{"compound": "RbCdSbCl6", "space_group": "P312", "method": "DFT (r2SCAN)", "average high-frequency dielectric constant": 2.969, "orientationally averaged refractive index in the long-wavelength limit": 1.723, "optical birefringence (extraordinary minus ordinary)": -0.165}
{"compound": "ordered In0.5Al0.5P0.25Sb0.5As0.25", "space_group": "C2", "method": "DFT-PBEsol", "remark": "doubtful", "average high-frequency dielectric constant": 12.84, "orientationally averaged refractive index in the long-wavelength limit": 3.584}
{"compound": "Al2 Sr1 Te4", "space_group": "P4/nbm", "method": "DFT (r2SCAN)", "average high-frequency dielectric constant": 6.354, "orientationally averaged refractive index in the long-wavelength limit": 2.521}
{"compound": "rock-salt SrO", "space_group": "Fm-3m", "experiment": "electronic permittivity 3.31 (square of refractive index, labelled sodium D line), refractive index 1.87 (at 589.3 nm, 293 K)", "method": "DFT-PBEsol", "average high-frequency dielectric constant": 3.868, "orientationally averaged refractive index in the long-wavelength limit": 1.967, "optical birefringence (extraordinary minus ordinary)": 0.000}
{"compound": "ordered CsBaAs0.5Sb0.5", "space_group": "P4mm", "system": "P = 2 GPa", "method": "DFT-PBEsol", "remark": "doubtful", "average high-frequency dielectric constant": 7.688, "orientationally averaged refractive index in the long-wavelength limit": 2.773}
{"compound": "ordered MgInBr2.5Cl0.5", "space_group": "I4/mmm", "method": "GAM", "average high-frequency dielectric constant": 4.074, "orientationally averaged refractive index in the long-wavelength limit": 2.018, "optical birefringence (extraordinary minus ordinary)": 0.011}
{"compound": "AgRhS2", "space_group": "P-3m1", "system": "on the lattice of NaRhS2", "method": "DFT (r2SCAN)", "remark": "doubtful", "average high-frequency dielectric constant": 18.81, "orientationally averaged refractive index in the long-wavelength limit": 4.337}
{"compound": "ordered Ba0.5Sr0.5CaOTe", "space_group": "P3m1", "method": "DFT (LDA)", "average high-frequency dielectric constant": 4.753, "orientationally averaged refractive index in the long-wavelength limit": 2.180, "optical birefringence (extraordinary minus ordinary)": -0.035}